When a Hf_Al-Y_Al pair in alpha-Al2O3 (space group #167) (charge 0, spin 1/2, about C3 symmetry, nucleus: O with 2 Al at 1.83 to 1.85 Å, 1 Hf at 2.14 Å and 1 Y at 2.28 Å, 2.14 Å from the atom with the most spin, mean of 3 alike) is calculated with hybrid DFT (HSE06), the ¹⁷O A-tensor eigenvalue of smallest magnitude is -2.10 MHz, the ¹⁷O principal hyperfine coupling constant (middle by magnitude) is -2.47 MHz, the principal component of A(¹⁷O) with the largest absolute value is -14.2 MHz and the core-polarization contribution to the ¹⁷O isotropic hyperfine coupling constant is 2.03 MHz. When Si on Hf's site next to Ti on Hf's site in HfO2 (space group Pca21) (charge -3, spin 3/2, about C1 symmetry, nucleus: O with 3 Hf at 2.08 to 2.14 Å, 5.76 Å from the atom with the most spin) is calculated with hybrid DFT (HSE06) (remark: a state with opposed spins is lower; the ground state is unsure; the electron may be partly the host's own), the ¹⁷O A-tensor eigenvalue of smallest magnitude is -13.4 MHz, the ¹⁷O principal hyperfine coupling constant (middle by magnitude) is -13.4 MHz, the principal component of A(¹⁷O) with the largest absolute value is -17.7 MHz and the core-polarization contribution to the ¹⁷O isotropic hyperfine coupling constant is 0.85 MHz. When a Ta_Hf-V_O pair in ordered Hf0.5Zr0.5O2 (space group #7) (polar orthorhombic phase, Hf and Zr in alternate (001) planes, charge 0, spin 1/2, on the O site with 2 Hf and 2 Zr at a mean 2.19 Å, about C1 symmetry, nucleus: O with 2 Zr at 2.02 to 2.18 Å and 1 Hf at 2.08 Å, 3.5 Å from the atom with the most spin) is calculated with hybrid DFT (HSE06), the ¹⁷O A-tensor eigenvalue of smallest magnitude is -9.36 MHz, the ¹⁷O principal hyperfine coupling constant (middle by magnitude) is -9.46 MHz, the principal component of A(¹⁷O) with the largest absolute value is -17.1 MHz and the core-polarization contribution to the ¹⁷O isotropic hyperfine coupling constant is 1.79 MHz. We ran hybrid DFT (HSE06) on Ga on Zr's site next to Nb on Zr's site in monoclinic ZrO2 (space group P21/c) (charge -1, spin 1/2, about C1 symmetry, nucleus: O with 1 Nb at 2.00 Å and 2 Zr at 2.10 to 2.14 Å, 2.0 Å from the atom with the most spin) and found that its ¹⁷O A-tensor eigenvalue of smallest magnitude is -3.09 MHz, its ¹⁷O principal hyperfine coupling constant (middle by magnitude) is 5.87 MHz, its principal component of A(¹⁷O) with the largest absolute value is 9.38 MHz and its core-polarization contribution to the ¹⁷O isotropic hyperfine coupling constant is 0.16 MHz. We ran hybrid DFT (HSE06) on a F_O-Hf_Y pair in cubic Y2O3 (charge -1, spin 1/2, on the Y site with 6 O at a mean 2.28 Å, about C1 symmetry, nucleus: O with 4 Y at 2.23 to 2.28 Å, 4.06 Å from the atom with the most spin) and found that its ¹⁷O A-tensor eigenvalue of smallest magnitude is -10.6 MHz, its ¹⁷O principal hyperfine coupling constant (middle by magnitude) is -10.9 MHz, its principal component of A(¹⁷O) with the largest absolute value is -20.6 MHz and its core-polarization contribution to the ¹⁷O isotropic hyperfine coupling constant is 2.08 MHz.